DFT results

## Fe4PdPtNi2 (space group P4/mmm), 2 + 2 superlattice
GGA-PBEsol results
DOS near E_F (about ±0.4 eV): 0.763 states/eV per atom
near-E_F spin polarization: -36.70 %
largest atomic spin magnetic moment: 2.792 μ_B

## trigonal ordered Mo₀.₅W₀.₅STe (space group P3m1, #156), m/n superlattice, m = 2, n = 2
PBE+D3(BJ) results
volume: 20.3 A^3/atom

## trigonal ordered CdTe₀.₂₅S₀.₂₅Se₀.₅ (space group P3m1, #156), m/n superlattice, m = 1, n = 1
Stillinger-Weber (force field) results
θ_D from elastic constants: 243.8 K

## rhombohedral ordered MoSTe₀.₅Se₀.₅ (space group R3m, #160), m/n superlattice, m = 1, n = 1
PBE+D3(BJ) results
formation energy: -0.71 eV per atom

## AlPS2Se2 (space group P-4)
PET-MAD-S 1.6+D3(BJ) (machine-learned potential) results
compression modulus: 18 GPa

## Tl₂O, two-dimensional (2D) nanosheet, 2L, parallel orientation, Tl eclipsing Tl
SCAN results
ionization potential: 4.86 eV

## HgAlGaS4 (space group I-4), 1 + 1 superlattice
GW (G₀W₀@PBEsol) results
theoretical band-gap energy: 2.91 eV

## ordered In₀.₅Ga₀.₅S, two-dimensional (2D) nanosheet, bilayer, 0° twist, S atop Ga
PBE+D3(BJ) results
remark: doubtful
CBM depth below vacuum: 4.25 eV

## rhombohedral LiBiO₃ (space group R3̄c, #167)
SevenNet-0 (machine-learned potential) results
modulus of rigidity (Hill average): 51.39 GPa
E_Hill: 131.3 GPa
elastic stiffness constant C11: 178.1 GPa
elastic stiffness constant C12: 73.41 GPa
elastic stiffness constant C13: 66.36 GPa
elastic stiffness constant C33: 129.6 GPa

## PdPtGeSi (space group Pm), 1 + 1 superlattice
r2SCAN+D3(BJ) results
DOS near E_F (about ±0.4 eV): 0.241 states/eV per atom

## monoclinic ordered Cd₀.₇₅Zn₀.₂₅Te₀.₅Se₀.₅ (space group Pm, #6)
GGA-PBE results
electron effective mass: 0.07 m_0

## ZrSSe, two-dimensional (2D) nanosheet, 180°-twisted bilayer, S-on-Zr stacking
r2SCAN+rVV10 results
remark: doubtful
CBM depth below vacuum: 5.31 eV